| crystal | space group | method | V/N [Å³/atom] |
|---|---|---|---|
| Au1 Ba2 P1 | R3m | optB88-vdW | 35.6 |
| Be1 Se1 Te3 Zn3 | Pmm2 | GGA-PBEsol | 24.9 |